Simulation summary

crystal, symmetry, method, remark, total energy with respect to the diamond structure [meV atom⁻¹]
Sn, "P63/mmc, hexagonal", PBE, doubtful: it includes the strain energy of another functional's geometry, 8.15
β-tin Ge, I41/amd, RPBE, doubtful: it includes the strain energy of another functional's geometry, 268.8